Calculated properties

At the r2SCAN+rVV10 level, rhombohedral TlSmSe₂ (space group R3̄m, #166) shows a root-mean-square displacement of Tl along one axis at 298 K of 0.149 Å, a root-mean-square displacement of Sm along one axis at 298 K of 0.096 Å and a root-mean-square displacement of Se along one axis at 298 K of 0.100 Å.

At the r2SCAN+U level, tetragonal ZnMnSnO₄ (space group P4₁22, #91) shows an average on-site force constant of Zn of 140 N/m, an average on-site force constant of Mn of 155 N/m, an average on-site force constant of Sn of 428 N/m and an average on-site force constant of O of 195 N/m.

At the PBEsol on HSE06 bands level, electrons as charge carriers in chalcopyrite silver gallium sulfide shows a carrier drift mobility (300 K) of 500 cm2/V·s, a μw (300 K) of 43 cm2/V·s, a diffusion coefficient D at 300 K of 13 cm²/s, a τm(300 K) of 58 fs, an acoustic-phonon resistivity share ρac/ρ to the nearest 5% of 5 and a transport effective mass at 300 K of 0.20 m_0.

According to r2SCAN+U, monoclinic Ca₂W₃O₈ (space group Cm, #8) has an elastic constant C44 of 74.0 GPa, an elastic constant C55 of 64.5 GPa, an elastic constant C66 of 30.1 GPa, an elastic constant C15 of 11.3 GPa, an elastic constant C25 of -9.4 GPa and an elastic constant C35 of -29.6 GPa.

At the r2SCAN+U level, cubic Sr₂FeOsO₆ (space group Fm3̄m, #225) shows a ΔEf of -2.3 eV per atom.

According to r2SCAN, Ti3Pd4Sb4 (space group I-42m) has a largest thickness-shear coupling k² of 0.2 %, a maximum e31,f of a clamped film of 0.18 C m⁻² and a highest figure of merit for piezoelectric energy harvesting of 0.15 GPa.

According to r2SCAN+rVV10, orthorhombic Sr₂MgSb₂ (space group Cmc2₁, #36) has a cV(298 K) of 0.271 J/(g K).

At the r2SCAN level, BeCdGe2P4 (space group I-4) shows a maximum polar-mode LO frequency ωLO of 529 1/cm.